Simulation summary

## PtRhO4 [No. 65]
DFT (PBEsol) results
longest distance from Rh to its first shell of neighbours: 1.974 Å